First-principles data

Task: estimate the PBEsol result for Co4Ga3Pb (P4/mmm, #123).
Answer: magnetic moment per atom 0.1 μ_B/atom